{"formula": "Ni3InAl2", "sg": "P4/mmm", "case": "(101) surface, 11.1 Å film", "xc": "r2SCAN meta-GGA", "specific surface energy [J/m2]": 1.9}
{"formula": "RbScTe₂", "sg": "P6₃/mmc, no. 194", "case": "(112̄0) surface plane, t_film = 6.4 Å", "xc": "r2SCAN meta-GGA", "specific surface energy [J/m2]": 0.4}
{"formula": "BeCdSe2", "sg": "Pmc21", "case": "(010) surface, 7.0 Å film", "xc": "SevenNet-l3i5 (machine-learned potential)", "specific surface energy [J/m2]": 0.3}
{"formula": "O₃PbSn", "sg": "C2/m, no. 12", "case": "(100) surface plane, t_film = 12.6 Å", "xc": "r2SCAN meta-GGA", "specific surface energy [J/m2]": 0.4}